Calculated properties

formula; space group; case; theory; remark; result
stibnite Sb2S3; Pnma; Mg on Sb's site, on the 4c site with 6 S neighbours at a mean 2.84 Å; DD-RSH-CAM; this method missed its lab check; "max. stable charge state q 1 e; lowest stable defect charge state -1 e"
bare alpha-Al2O3(0001); -; reaction AlCl3* + THF(g) → AlCl3(THF)* at a top Al atom (originally bonded to 3 O), cell area 1.37 nm²; ωB97M-V//r2SCAN+rVV10; "not checked against measurements; a state may be metastable"; reaction energy ΔE for taking up the ligand 1.27 eV
hydroxylated bixbyite In2O3(111) substrate with 3.4 × 10¹⁴ bridging OH groups/cm²; -; "N atom (in C6H18N3Ti; bonded to 2 C and Ti) of the adsorbed product of the step O-H* + Ti(NMe2)4 → O-Ti(NMe2)3* + HNMe2, surface concentration Γ = 0.56 nm⁻²"; r2SCAN ΔSCF on r2SCAN+rVV10 geometries; "its lab check passed, but had no case like this; the product may have lower forms"; E_B(N 1s) (adsorbate-free surface E_vac = 0, calibrated to one experimental line) 402.55 eV
the reaction Sc(Me-amd)Cp2* → Sc(cyclo[CCHCHCHCH])(Me-amd)(Cp)* + H* on Al/Sc-terminated Al3Sc(111) precovered with 10.3 Sc per nm²; -; 2.03 nm² cell, Me-amd: N,N'-dimethylacetamidinate; harmonic transition-state theory on r2SCAN+rVV10//rev-vdW-DF2; "the same calculation in rev-vdW-DF2 missed its lab check on clean surfaces' barriers; may include the slab's own magnetism; the program warned about an electronic state; an adsorbate's ring lies on the surface, and has nearly left its metal; an adsorbed state may be short-lived; it may split as it lands; the barrier may be far too high, as the path may not begin at the reactant's lowest pose; the surface itself rearranges; the barrier may be far too high, as the top wasn't joined to the reactant; no saddle, as the path falls straight to the products; may be too fast, as any rise to the separated fragments isn't counted"; "log10 k_fwd (s⁻¹) at 200 °C 12.3; log10 k_fwd (s⁻¹) at 300 °C 12.2; log10 k_fwd (s⁻¹) at 400 °C 12.2"